crystal & symmetry & method & result \\
\hline
C16H15NO3S2 & P-1 & r²SCAN+rVV10 shifted to the HSE06 gap & energy at which direct absorption first reaches 1 per micrometre 3.36 eV; computed optical absorption onset relative to Eg 0.02 eV; energy at which direct absorption first reaches 10 per micrometre 3.43 eV; α_direct at λ = 589 nm 0.00 per μm; theoretical maximum power conversion efficiency of a 0.5 μm thick solar cell from direct absorption 1.9 % \\
Co2ZnAl intermetallic & P4/mmm & DFT (r2SCAN) & dNN(Co–Al) 2.45 angstrom; dNN(Co–Zn) 2.48 angstrom \\
strontium iridium oxide (Sr2IrO3) & Immm & DFT (r2SCAN) & plasma energy 3.36 eV; vF,rms 5.17 ×10⁵ m/s; figure of merit ρ0λ 22.8 ×10⁻¹⁶ Ω m²; minimum plasma frequency 0.12 eV; maximum Drude plasma frequency 5.77 eV; ρλ product along the best axis 7.72 ×10⁻¹⁶ Ω m² \\
lithium neptunium plutonium sulfide (Li2NpPuS4) & P2/m & hybrid DFT (HSE06) & computed bandgap 1.1 eV \\
ordered W0.5Mo0.5 & Imma & DFT (r2SCAN) & occupation n_5d per W atom 4.8; EF-referenced center of mass of the occupied W 5d partial DOS -3.14 eV; occupation n_4d per Mo atom 5.2; EF-referenced center of mass of the occupied Mo 4d partial DOS -3.08 eV \\
Y2PdZn7 intermetallic & P-4m2 & DFT (r2SCAN) & distance between nearest zinc atoms 2.42 angstrom; dNN(Pd–Zn) 2.52 angstrom; dNN(Y–Zn) 3.11 angstrom \\
CuC5NH5Cl3 & P-1 & r²SCAN+rVV10 & electron density-of-states effective mass 17 m₀; Nc at 300 K 1.7e+21 cm^-3; energy separation to the next conduction band of the same spin 0.14 eV; mh 27 m₀; valence-band density-of-states effective mass 15 m₀; VB effective density of states at 300 K 1.4e+21 cm^-3 \\
barium platinum indium germanide (Ba2Pt4InGe3) & P-4m2 & DFT (r2SCAN) & spectral extent of optical hyperbolicity 0.00 eV; absorptive part ε2 of the interband dielectric function averaged from 800 to 2500 nm 37 \\